DFT results

With DFT (PBEsol), we obtain for a (001)-oriented film of Sr$_{2}$VO$_{4}$ (about 13 Å thick, with Ba for the outermost Sr) an electronic DOS in a window of about ±0.2 eV centered on the Fermi energy of 0.318 states/eV per atom, a near-E$_{F}$ spin polarization of 82.55 % and a maximum spin magnetic moment on a single atom of 0.706 μ_B.

With DFT (PBEsol), we obtain for a neutral H vacancy (site 1 of 2) in LiHS (Pmc21) (24-atom cell, from the pure elements) a formation energy of 1.72 eV.

Calculations on a C substitutional on N (next to 1 Cr and 5 Ti) in Ti$_{3}$CrN$_{4}$ (P4/mmm) (1 in 16) with DFT (r2SCAN) yield an electronic DOS in a window of about ±0.4 eV centered on the Fermi energy of 0.399 states/eV per atom, a net magnetic moment of the simulation cell (spin only) of 0.086 μ_B and a maximum spin magnetic moment on a single atom of 2.696 μ_B.

Calculations on a N substitutional on O (4-fold site) in ordered In$_{0.5}$Al$_{1.5}$O$_{3}$ (R3) (8.33% N) with mBJ yield a net magnetic moment of the simulation cell (spin only) of 1 μ_B and a maximum spin magnetic moment on a single atom of 0.580 μ_B.